Computed values

rhombohedral MnZnSe2 (#160) / DFT (r2SCAN) / maximum local magnetic moment 4.23 Bohr magnetons / magnetisation μ0M 0.00 T / ferromagnetic stabilization energy relative to the lowest competing magnetic order -93 meV per magnetic atom
monoclinic AgS (#12) / r2SCAN+D4 / average volume per atom 20.9 A^3/atom
monoclinic Ti2CrF9 (#5) / r2SCAN+U+rVV10 / maximum local magnetic moment 2.37 Bohr magnetons / magnetisation μ0M 0.07 T / ferromagnetic stabilization energy relative to the lowest competing magnetic order -19 meV per magnetic atom
orthorhombic SnZnNiLa6 (#71) / DFT (r2SCAN) / enthalpy of formation -0.35 eV per atom
monoclinic Bi2Nb (#12) / DFT (r2SCAN) / total magnetic moment per atom 0.00 μB per atom
rhombohedral MoMn2CaBa4O12 (#160) / r2SCAN+U / density 5.70 g/cm³ / energy relative to competing phases 11 meV atom⁻¹
K2CO3 (P63/mmc) / DFT (r2SCAN) / enthalpy of formation -1.90 eV per atom; vs expt.: K2CO3 (monoclinic, P21/c): formation enthalpy -1150 kJ/mol
orthorhombic CrGeVAsO8 (#44) / DFT (r2SCAN) / enthalpy of formation -2.01 eV per atom
orthorhombic AlHSe (#24) / r2SCAN+rVV10 / average volume per atom 20.2 A^3/atom
tetragonal Al4IrCeSi2 (#123) / DFT (r2SCAN) / enthalpy of formation -0.70 eV per atom
tetragonal MnAg2F4 (#139) / r2SCAN+U / density 5.59 g/cm³ / energy relative to competing phases 106 meV atom⁻¹
orthorhombic AuKS (#63) / DFT (PBE) / total magnetic moment per atom 0.00 μB per atom
Rb2VCl4F2 (C2/m) / r2SCAN+rVV10 / density 3.06 g/cm³ / energy relative to competing phases -7 meV atom⁻¹ / cohesive energy per atom 3.91 eV per atom
trigonal LaCmO3 (#156) / DFT (r2SCAN) / average volume per atom 15.7 A^3/atom
monoclinic IrCu3Ac4O12 (#12) / DFT (r2SCAN) / enthalpy of formation -2.29 eV per atom
cubic Sn2IrRhTa2 (#216) / HISS / theoretical bandgap energy Eg from HISS 1.83 eV / offset of the lowest direct gap above the band gap calculated with HISS 0.00 eV